Compound & Space group & Method & Volume [Å³ per atom] \\
\hline
Cd3 Mg1 S1 Te3 & Pm, no. 6 & HSE06 & 32 \\
Be1 O4 Se1 & I$\bar{4}$, no. 82 & HSE06 & 13 \\
Cs2 H4 K1 Rb1 & P4/mmm, no. 123 & r2SCAN & 29 \\
C1 N3 Ta2 Ti2 & P3m1, no. 156 & SCAN & 10 \\